P63/mmc Mg(10-11) on Fddd Ag2SO4(011); r2SCAN+rVV10 with HSE06 band edges (remark: this method failed a lab check: a barrier's change between two metals on one substrate); electron barrier 0.198 eV; hole barrier 2.96 eV
barium hexafluorostannate (11-20) [R-3] contacted by tantalum digermanide (0001) [P6<sub>2</sub>22]; r2SCAN+rVV10 with HSE06 band edges (remark: this method failed a lab check: a barrier's change between two metals on one substrate); electron barrier 1.69 eV; hole barrier 6.06 eV
BaPdS<sub>2</sub>(110) [Cmcm] contacted by TiRe(110) [Pm-3m]; r2SCAN+rVV10 with HSE06 band edges (remark: this method failed a lab check: a barrier's change between two metals on one substrate); electron barrier 0.0888 eV; hole barrier 1.11 eV
calcium oxide (100) [Fm-3m] contacted by palladium monosilicide (101) [Pnma]; r2SCAN+rVV10 with HSE06 band edges (remark: this method failed a lab check: a barrier's change between two metals on one substrate); electron barrier 2.62 eV; hole barrier 2.69 eV
rubidium fluoride (100) [Fm-3m] contacted by molybdenum disilicide (001) [I4/mmm]; r2SCAN+rVV10 with HSE06 band edges (remark: this method failed a lab check: a barrier's change between two metals on one substrate); electron barrier 2.75 eV; hole barrier 4.99 eV
P63/mmc NiAs(10-10) on Fm-3m BaS(100); r2SCAN+rVV10 with HSE06 band edges (remark: this method failed a lab check: a barrier's change between two metals on one substrate); electron barrier 1.59 eV; hole barrier 1.48 eV
beryllium sulfide (111)A [F-43m] contacted by platinum silicide (100) [Pnma], lattice match 2; r2SCAN+rVV10 with HSE06 band edges (remark: this method failed a lab check: a barrier's change between two metals on one substrate); electron barrier 1.82 eV; hole barrier 2.26 eV
bismuth vanadate (110) [C2/c] contacted by gold(111) [Fm-3m]; r2SCAN+rVV10 with HSE06 band edges (remark: this method failed a lab check: a barrier's change between two metals on one substrate); electron barrier 1.12 eV; hole barrier 2.02 eV
scandium aluminate (110) [Pnma] contacted by ScPt(110) [Pm-3m]; r2SCAN+rVV10 with HSE06 band edges (remark: this method failed a lab check: a barrier's change between two metals on one substrate); electron barrier 1.72 eV; hole barrier 4.81 eV
AlInN<sub>2</sub>(010) [Pmc2<sub>1</sub>] [wurtzite (10-10)] contacted by tantalum(100) [Im-3m]; r2SCAN+rVV10 with HSE06 band edges (remark: this method failed a lab check: a barrier's change between two metals on one substrate); electron barrier 0.309 eV; hole barrier 2.21 eV
LaGe on Ge(001); r2SCAN with HSE06 band edges; electron barrier 0.412 eV; hole barrier 0.240 eV
Pnma PdGe(101) on P63/mmc LaSeF(10-12), fit 2; r2SCAN+rVV10 with HSE06 band edges (remark: this method failed a lab check: a barrier's change between two metals on one substrate); electron barrier 0.717 eV; hole barrier 1.73 eV